Simulation summary

binary-encounter-Bethe (BEB) theory on G0W0 levels//ωB97X-D3(BJ) predicts that gaseous CoOBr (name: bromooxocobalt) (remark: not checked against measurements) has a total cross section for ionization by electron impact at 12 eV of 0.284 Å², a total cross section for ionization by electron impact at 15 eV of 1.49 Å², a total cross section for ionization by electron impact at 20 eV of 3.44 Å², a total cross section for ionization by electron impact at 30 eV of 6.00 Å², a total cross section for ionization by electron impact at 50 eV of 8.19 Å² and a total cross section for ionization by electron impact at 70 eV of 8.76 Å².

binary-encounter-Bethe (BEB) theory on G0W0 levels//ωB97X-D3(BJ) predicts that gaseous ZnCl(OtBu) (name: (tert-butoxo)chlorozinc) (remark: not checked against measurements) has a total cross section for ionization by electron impact at 12 eV of 0.340 Å², a total cross section for ionization by electron impact at 15 eV of 2.14 Å², a total cross section for ionization by electron impact at 20 eV of 6.23 Å², a total cross section for ionization by electron impact at 30 eV of 12.3 Å², a total cross section for ionization by electron impact at 50 eV of 17.5 Å² and a total cross section for ionization by electron impact at 70 eV of 18.9 Å².

binary-encounter-Bethe (BEB) theory on G0W0 levels//ωB97X-D3(BJ) gives gaseous GeH3Et (name: ethylgermane) (remark: not checked against measurements) a total cross section for ionization by electron impact at 12 eV of 0.160 Å², a total cross section for ionization by electron impact at 15 eV of 1.52 Å², a total cross section for ionization by electron impact at 20 eV of 4.21 Å², a total cross section for ionization by electron impact at 30 eV of 7.93 Å², a total cross section for ionization by electron impact at 50 eV of 10.5 Å² and a total cross section for ionization by electron impact at 70 eV of 10.8 Å².

binary-encounter-Bethe (BEB) theory on G0W0 levels//ωB97X-D3(BJ) predicts that gaseous IrO2 (name: iridium dioxide) (remark: not checked against measurements) has a total cross section for ionization by electron impact at 12 eV of 0.121 Å², a total cross section for ionization by electron impact at 15 eV of 0.986 Å², a total cross section for ionization by electron impact at 20 eV of 2.80 Å², a total cross section for ionization by electron impact at 30 eV of 5.36 Å², a total cross section for ionization by electron impact at 50 eV of 7.65 Å² and a total cross section for ionization by electron impact at 70 eV of 8.34 Å².

binary-encounter-Bethe (BEB) theory on G0W0 levels//ωB97X-D3(BJ) predicts that gaseous YCl3(CO) (name: carbonyltrichloroyttrium) (remark: not checked against measurements) has a total cross section for ionization by electron impact at 12 eV of 0.187 Å², a total cross section for ionization by electron impact at 15 eV of 2.84 Å², a total cross section for ionization by electron impact at 20 eV of 6.86 Å², a total cross section for ionization by electron impact at 30 eV of 12.2 Å², a total cross section for ionization by electron impact at 50 eV of 16.5 Å² and a total cross section for ionization by electron impact at 70 eV of 17.3 Å².